Calculated properties

monoclinic HfO2 (P21/c), P-on-O substitution, charge +2, spin 1/2, on the O site with 3 Hf at a mean 2.08 Å, about C1 symmetry, nucleus: O with 4 Hf at 2.12 to 2.28 Å, 2.77 Å from the atom with the most spin
functional: hybrid DFT (HSE06)
remark: this charge is never the stable one
local p-channel spin population (PAW-sphere projection): 0.026 electrons

α-quartz SiO2, Se-on-O substitution, charge -1, spin 1/2, about C1 symmetry, nucleus: O with 2 Si at 1.61 to 1.62 Å, 4.97 Å from the atom with the most spin
functional: hybrid DFT (HSE06)
remark: this charge is never the stable one
local p-channel spin population (PAW-sphere projection): 0.005 electrons

β-Si3N4, N-site vacancy, charge -2, spin 1/2, on the N site with 3 Si at a mean 1.74 Å, about Cs symmetry, nucleus: N with 3 Si at 1.71 to 1.81 Å, 3.79 Å from the atom with the most spin, mean of 2 alike
functional: hybrid DFT (HSE06)
local p-channel spin population (PAW-sphere projection): 0.003 electrons

zincite (ZnO), defect pair of a F-on-O substitution and a Zn-site vacancy, charge 0, spin 1/2, about C1 symmetry, nucleus: O with 4 Zn at 1.95 to 1.99 Å, 3.01 Å from the atom with the most spin
functional: hybrid DFT (HSE06)
local p-channel spin population (PAW-sphere projection): 0.030 electrons

alpha-Al2O3, Cu-on-Al substitution, charge +1, spin 1/2, about C1 symmetry, nucleus: O with 3 Al at 1.88 to 1.98 Å and 1 Cu at 1.99 Å, 1.99 Å from the atom with the most spin
functional: hybrid DFT (HSE06)
local p-channel spin population (PAW-sphere projection): 0.154 electrons

HfZrO4 (Pc), La on Hf's site, polar orthorhombic phase, Hf and Zr in alternate (001) planes, charge +2, spin 3/2, about C1 symmetry, nucleus: O with 1 O at 2.08 Å, 2 Hf at 2.19 to 2.26 Å and 2 Zr at 2.22 to 2.34 Å, 6.34 Å from the atom with the most spin
functional: hybrid DFT (HSE06)
remark: a lower, rearranged state exists; the defect's images may have set the spin's place
local p-channel spin population (PAW-sphere projection): 0.345 electrons

anatase TiO2, Cu-on-Ti substitution, charge -1, spin 1, about D2d symmetry, nucleus: O with 2 Ti at 1.88 to 1.94 Å and 1 Cu at 1.96 Å, 1.96 Å from the atom with the most spin, mean of 4 alike
functional: hybrid DFT (HSE06)
local p-channel spin population (PAW-sphere projection): 0.102 electrons

monoclinic InGaZnO4 (P2/m), defect pair of an Al-on-Zn substitution and a N-on-O substitution, Ga and Zn ordered in rows, charge +1, spin 1/2, on the O site with 2 Ga and 2 Zn at a mean 2.03 Å, about Cs symmetry, nucleus: O with 2 Ga at 1.92 Å, 1 Zn at 2.03 Å and 1 Al at 2.22 Å, 2.79 Å from the atom with the most spin
functional: hybrid DFT (HSE06)
local p-channel spin population (PAW-sphere projection): 0.021 electrons